First-principles data

According to r²SCAN+rVV10, tetragonal La$_{5}$BiS$_{4}$ (No. 139) has a nearest neighbours (La–S) of 2.88 Å and a nearest neighbours (La–Bi) of 3.03 Å.
At the r2SCAN level, YHg2 (P6/mmm) shows a nearest neighbours (Hg–Hg) of 2.81 Å and a nearest neighbours (Y–Hg) of 3.31 Å.
According to r2SCAN, monoclinic Pr$_{2}$Cu$_{2}$Cd (No. 12) has a width of hyperbolic range of 0.00 eV and a mean interband ε2 from 800 to 2500 nm of 42.
At the r²SCAN+rVV10 shifted to the HSE06 gap level, AlAsSe3 (C2/m) shows a refractive index at long wavelengths of 2.62, an electronic permittivity of 6.84, a refractive index at 589 nm of 2.88, a birefringence at long wavelengths of 0.355, a birefringence at 589 nm of 0.520 and an onset of direct absorption at 1 per μm of 2.06 eV.
According to r²SCAN+U, tetragonal Sr$_{2}$NiSbO$_{6}$ (No. 87) has a mean Bader charge (Sr) of 1.63 e, a mean Bader charge (Ni) of 1.52 e, a mean Bader charge (Sb) of 3.03 e and a mean Bader charge (O) of -1.30 e.
According to r2SCAN, hexagonal Ti$_{4}$AlC$_{2}$P (No. 187) has a nearest neighbours (Ti–C) of 2.12 Å, a nearest neighbours (Ti–P) of 2.50 Å and a nearest neighbours (Ti–Al) of 2.89 Å.
At the r2SCAN level, Sc3RuIn3Si2 (P-62m) shows a field gradient Vzz (Sc) of -1.92 ×10²¹ V/m², a field gradient's asymmetry (Sc) of 0.58, a quadrupole coupling size (Sc) of 10.2 MHz, a highest NQR line (Sc) of 2.11 MHz, a field gradient Vzz (Ru) of 4.56 ×10²¹ V/m² and a field gradient's asymmetry (Ru) of 0.00.
At the r2SCAN level, monoclinic Ti$_{6}$GeC$_{3}$ (No. 11) shows a nearest neighbours (Ti–C) of 2.06 Å and a nearest neighbours (Ti–Ge) of 2.67 Å.
According to r2SCAN, cubic SrAu$_{4}$Bi (No. 216) has a mean Bader basin volume (Sr) of 17.5 Å³, a mean Bader basin volume (Au) of 21.8 Å³ and a mean Bader basin volume (Bi) of 27.8 Å³.
According to r²SCAN+rVV10, monoclinic C$_{16}$H$_{10}$CrO$_{6}$S (No. 11) has a volume of 12 Å³/atom.
At the r²SCAN+U+rVV10 level, Bi2CoO3(SO4) (Pbcm) shows a mean Bader charge (Bi) of 1.99 e, a mean Bader charge (Co) of 1.41 e, a mean Bader charge (S) of 4.03 e and a mean Bader charge (O) of -1.35 e.
At the r2SCAN level, trigonal LiHgCdF$_{6}$ (No. 149) shows a computed band gap of 0.0 eV.
According to r2SCAN, YRu (P63/mmc) has a nearest neighbours (Ru–Ru) of 2.39 Å and a nearest neighbours (Y–Ru) of 2.97 Å.
According to r2SCAN, orthorhombic BaIrB (No. 64) has a states at Fermi level with spin-orbit coupling of 0.37 per eV per atom.
According to HSE06, tetragonal Fe$_{2}$AlO$_{4}$ (No. 91) has a sizes of the largest moments within atomic spheres (Fe) of 4.04 μB and a sizes of the largest moments within atomic spheres (O) of 0.15 μB.
At the r2SCAN level, monoclinic Ag$_{5}$Zn$_{2}$Al$_{4}$ (No. 12) shows an interband ε2 (3 eV) of 13 and an interband ε2 (5 eV) of 3.2.
At the r²SCAN+U level, tetragonal TlCeCu$_{2}$F$_{8}$ (No. 97) shows a field gradient Vzz (F) of 9.21 ×10²¹ V/m² and a field gradient's asymmetry (F) of 0.38.
According to r²SCAN+U, FeAs2O7 (C2) has a field gradient Vzz (Fe) of -0.52 ×10²¹ V/m², a field gradient's asymmetry (Fe) of 0.50, a field gradient Vzz (As) of 9.80 ×10²¹ V/m², a field gradient's asymmetry (As) of 0.14, a quadrupole coupling size (As) of 73.7 MHz and a highest NQR line (As) of 36.9 MHz.
At the r²SCAN+rVV10 shifted to the HSE06 gap level, C3H9Br3P2 (P21/c) shows a refractive index at long wavelengths of 2.00, an electronic permittivity of 4.00, a refractive index at 589 nm of 2.09, a birefringence at long wavelengths of 0.230, a birefringence at 589 nm of 0.298 and a Abbe number of 13.
At the r²SCAN+U shifted to the HSE06 gap level, tetragonal SnGeVO$_{6}$ (No. 102) shows an onset of direct absorption at 1 per μm of 3.96 eV, a computed onset above band gap of 0.83 eV, an onset of direct absorption at 10 per μm of 4.19 eV, a direct absorption at 589 nm of 0.00 per μm and an efficiency of an ideal solar cell 0.5 μm thick by direct absorption of 0.9 %.
According to r2SCAN, monoclinic Tm$_{2}$Mo$_{2}$C$_{3}$ (No. 12) has a volume of 14 Å³/atom.
At the r2SCAN level, tetragonal Sr$_{2}$MnRh$_{3}$Ge$_{4}$ (No. 115) shows a bulk modulus of 96 GPa.
At the HSE06 level, Pb2Cd3(SeO3)4I2 (P2/c) shows a computed band gap of 4.0 eV.
At the r2SCAN level, tetragonal Mg$_{5}$Pt$_{3}$ (No. 140) shows a states at the Fermi level of 0.33 per eV per atom.